First-principles data

At the r²SCAN level, GdPt (Pnma) (remark: metallic, and in good metals electrons carry most of the heat) shows a bulk over shear modulus of 3.28, a longitudinal sound speed of 3.42 km/s, a transverse sound speed of 1.59 km/s, a mean sound speed of 1.80 km/s, a Debye temperature of 189 K and a minimum lattice thermal conductivity of 0.46 W/(m K).